| crystal | case | functional | remark | result |
|---|---|---|---|---|
| Pd5 adsorbed on clean wurtzite ZnO(101̄0) | lowest flat-lying form | r²SCAN+rVV10 | the flat form isn't level | smallest Pd-Pd separation within the cluster 2.50 Å; shortest adsorbate–O(surface) distance 2.08 Å; Bader net charge on the supported cluster (positive = electron-deficient) 0.18 e; total Hirshfeld spin moment of the cluster 0.0 μB; metal–support adhesion energy of the whole cluster, with the free cluster held in its adsorbed shape (positive if bound) 6.83 eV |
| 4-atom Pd nucleus on a Pt(111) substrate | lowest heaped or upright form | r²SCAN+rVV10 | - | smallest Pd-Pd separation within the cluster 2.57 Å; shortest adsorbate–Pt(surface) distance 2.61 Å; Bader net charge on the supported cluster (positive = electron-deficient) 0.30 e; total Hirshfeld spin moment of the cluster 1.2 μB; metal–support adhesion energy of the whole cluster, with the free cluster held in its adsorbed shape (positive if bound) 7.32 eV |
| cluster of 2 Pd atoms on the bare GaAs(110) surface | lowest flat-lying form | r²SCAN+rVV10 | an atom lies within the surface | smallest Pd-Pd separation within the cluster 2.84 Å; shortest adsorbate–Ga(surface) distance 2.41 Å; Bader net charge on the supported cluster (positive = electron-deficient) -0.62 e; total Hirshfeld spin moment of the cluster 0.0 μB; metal–support adhesion energy of the whole cluster, with the free cluster held in its adsorbed shape (positive if bound) 6.49 eV |
| Pd_4 adsorbed on pristine CoSi₂(111) with an outermost Si-Co-Si trilayer | lowest heaped or upright form | r²SCAN+rVV10 | - | smallest Pd-Pd separation within the cluster 2.62 Å; shortest adsorbate–Si(surface) distance 2.44 Å; Bader net charge on the supported cluster (positive = electron-deficient) -1.18 e; total Hirshfeld spin moment of the cluster 0.0 μB; metal–support adhesion energy of the whole cluster, with the free cluster held in its adsorbed shape (positive if bound) 9.68 eV |
| cluster of 5 Pd atoms on the bare TaC(100) surface | lowest heaped or upright form | r²SCAN+rVV10 | - | smallest Pd-Pd separation within the cluster 2.68 Å; shortest adsorbate–C(surface) distance 2.01 Å; Bader net charge on the supported cluster (positive = electron-deficient) -1.10 e; total Hirshfeld spin moment of the cluster 0.0 μB; metal–support adhesion energy of the whole cluster, with the free cluster held in its adsorbed shape (positive if bound) 11.32 eV |
| supported Pd_5 cluster on a single layer of MoSe₂ | lowest heaped or upright form | r²SCAN+rVV10 | - | smallest Pd-Pd separation within the cluster 2.59 Å; shortest adsorbate–Se(surface) distance 2.38 Å; Bader net charge on the supported cluster (positive = electron-deficient) 0.03 e; total Hirshfeld spin moment of the cluster 0.0 μB; metal–support adhesion energy of the whole cluster, with the free cluster held in its adsorbed shape (positive if bound) 5.16 eV |